## diamond cubic Si [Fd-3m], interstitial Ag
DFT-HSE06 results
remark: a lower state may be missing; this method missed its lab check
maximum stable charge state: 1 e
lowest stable charge state q: 0.00 e

## paratellurite (TeO2), substitutional chromium impurity at the tellurium site (CrTe)
DD-RSH-CAM results
remark: a charge may not be stable; this method missed its lab check
maximum stable charge state: 2 e

## 3C-SiC [F-43m], Mg on Si's site
DFT-HSE06 results
maximum stable charge state: 1 e
lowest stable charge state q: -2 e

## ordered Hf0.5Zr0.5O2 [No. 2], substitutional lanthanum impurity at the zirconium site (LaZr), chemically ordered alloy
DD-RSH-CAM results
remark: a further charge may be stable; this method missed its lab check
maximum stable charge state: 1 e
lowest stable charge state q: -1 e

## ferroelectric LiNbO3 [No. 161], substitutional hydrogen impurity at the oxygen site (HO)
DD-RSH-CAM results
remark: a further charge may be stable; this method missed its lab check
maximum stable charge state: 3 e
lowest stable charge state q: 0.00 e

## As2Se3 [No. 12], substitutional fluorine impurity at the selenium site (FSe), 4i Wyckoff site, 3 As neighbours, mean distance 2.64 Å
r2SCAN+rVV10 with HSE06 band edges results
remark: this method missed its lab check
maximum stable charge state: 1 e
lowest stable charge state q: -1 e

## 2H-MoSe2 [P63/mmc], interstitial As
r2SCAN+rVV10 with HSE06 band edges results
remark: a lower state may be missing; a charge may not be stable; a further charge may be stable
maximum stable charge state: 3 e

## B-Nb2O5, boron at an interstitial site (B_i)
DD-RSH-CAM results
remark: a lower state may be missing; a further charge may be stable; this method missed its lab check
maximum stable charge state: 3 e
lowest stable charge state q: 0.00 e

## ZnInGaO4 [No. 160], substitutional titanium impurity at the indium site (TiIn)
r2SCAN with HSE06 band edges results
remark: a further charge may be stable; this method missed its lab check
maximum stable charge state: 1 e
lowest stable charge state q: 0.00 e

## molybdenite (MoS2) [No. 194], substitutional sodium impurity at the molybdenum site (NaMo)
r2SCAN+rVV10 with HSE06 band edges results
remark: a further charge may be stable
maximum stable charge state: 0.00 e

## zinc-blende GeSi [F-43m], interstitial Cr
DD-RSH-CAM results
remark: a lower state may be missing; this method missed its lab check
maximum stable charge state: 1 e
lowest stable charge state q: 0.00 e

## zinc-blende ZnSe [F-43m], As on Se's site
DD-RSH-CAM results
remark: a lower state may be missing; a further charge may be stable; this method missed its lab check
maximum stable charge state: 1 e
lowest stable charge state q: -1 e

## Sn-substitutional Na in freestanding ML 1T-SnS2
dielectric-dependent range-separated hybrid r2SCAN results
remark: a further charge may be stable
highest stable charge state: 0.00 e
minimum stable defect charge q_min: -2 e

## Pb2ZrTiO6 [No. 160], substitutional nitrogen impurity at the oxygen site (NO), occupying Wyckoff position 9b, surrounded by 1 zirconium, 1 titanium and 1 lead atoms at 2.19 Å on average
DD-RSH-CAM results
remark: a further charge may be stable; this method missed its lab check
maximum stable charge state: 5 e
lowest stable charge state q: -1 e

## alpha-quartz SiO2 [No. 154], substitutional palladium impurity at the silicon site (PdSi)
DFT-HSE06 results
maximum stable charge state: 1 e

## alpha-Si3N4 [P31c], interstitial B
DFT-HSE06 results
remark: a lower state may be missing; this method missed its lab check
maximum stable charge state: 3 e
lowest stable charge state q: -3 e

## CuAu-I Ga0.5Al0.5As, substitutional fluorine impurity at the arsenic site (FAs), chemically ordered alloy
r2SCAN with HSE06 band edges results
remark: a further charge may be stable
maximum stable charge state: 2 e
lowest stable charge state q: -2 e

## ordered In0.75Al0.25As [No. 215], substitutional zirconium impurity at the aluminum site (ZrAl), chemically ordered alloy
DD-RSH-CAM results
remark: this method missed its lab check
maximum stable charge state: 1 e
lowest stable charge state q: 0.00 e

## h-BN [P63/mmc], interstitial Si
DFT-HSE06 results
remark: a lower state may be missing; this method missed its lab check
maximum stable charge state: 2 e

## InP, substitutional chromium impurity at the indium site (CrIn)
r2SCAN+rVV10 with HSE06 band edges results
remark: this method missed its lab check
maximum stable charge state: 1 e
lowest stable charge state q: -1 e

## ordered Ge0.25Si0.75 [No. 115], cobalt at an interstitial site (Co_i), chemically ordered alloy
r2SCAN with HSE06 band edges results
remark: a lower state may be missing; this method missed its lab check
maximum stable charge state: 1 e
lowest stable charge state q: 0.00 e

## anatase TiO2 [No. 141], substitutional chlorine impurity at the oxygen site (ClO)
r2SCAN with HSE06 band edges results
remark: a further charge may be stable; this method missed its lab check
maximum stable charge state: 1 e
lowest stable charge state q: 0.00 e

## 2H-WSe2 [No. 194], aluminum at an interstitial site (Al_i)
DD-RSH-CAM results
remark: a lower state may be missing; a further charge may be stable; a charge may not be stable; this method missed its lab check
maximum stable charge state: 3 e

## B-Ta2O5 [C2/c], Zn on Ta's site
DFT-HSE06 results
remark: the carriers may be the host's own; a charge may not be stable
maximum stable charge state: 3 e